When ZrRuCo4 [F-43m] is calculated with mBEEF, the calculated electronic band gap is 0.0 eV.

When the (010) facet of orthorhombic Hf₃P [#63] (thickness t = 5.1 Å) is calculated with r2SCAN+SOC, the calculated electronic band gap is 0.0 eV.

When the (110) facet of cubic ZrNbRu₂ [#225] (thickness t = 9.0 Å) is calculated with vdW-DF-C09, the calculated electronic band gap is 0.0 eV.

We ran HSE06 hybrid DFT on tetragonal Cs₃KIn₆ [#119] and found that its calculated electronic band gap is 0.4 eV.

When cubic Li₃MnPt₄Sn₄ [#215] is calculated with HSE12s (remark: not the ground state), the calculated electronic band gap is 0.0 eV.

We ran BEEF-vdW on tetragonal HfTa₅Ag₂ [#115] and found that its calculated electronic band gap is 0.0 eV.

We ran HSE06 hybrid DFT on WMn2Ga [Fm-3m] and found that its calculated electronic band gap is 0.0 eV.

When a (001) thin film of Ti₂Co (~10 Å thick ({100} of the parent cubic lattice), outermost Ti replaced by Zr) is calculated with HSE06 hybrid DFT, the calculated electronic band gap is 0.0 eV.

When LaYO4 [Cm] is calculated with DFT-LDA, the calculated electronic band gap is 3.4 eV.

We ran HSE06 hybrid DFT on the (0001) facet of hexagonal Fe₃Si (triiron silicide) [#194] (thickness t = 4.1 Å) and found that its calculated electronic band gap is 0.0 eV. In the lab, bulk Fe3Si (Fm-3m) shows a band gap of 0 eV (metallic, no gap).

We ran HSE12s on triclinic TiV₇O₁₆ [#1] and found that its calculated electronic band gap is 2.8 eV.

We ran r2SCAN meta-GGA on a (110) thin film of MgCo₃Al₂ (roughly 8 Å in thickness, outermost Al sites occupied by In) and found that its calculated electronic band gap is 0.0 eV.

When a (11-20) film of BaCdOS (about 8 Å thick (on the ordered crystal's own axes), with Ca for the outermost Ba) is calculated with HISS+SOC, the calculated electronic band gap is 3.8 eV.

We ran DFT (PBEsol) on the (110) facet of tetragonal MgZr₃Ti₂ [#123] (thickness t = 8.5 Å) and found that its calculated electronic band gap is 0.0 eV.

We ran DFT (PBEsol) on the (010) surface of Ga2S2Te [Cc] (13.9 Å film) and found that its calculated electronic band gap is 1.0 eV.

We ran HSE06+D3(BJ) on a 2D form of monoclinic HfVS₂Se₂ [#6] (2-layer-thick film) and found that its calculated electronic band gap is 0.0 eV.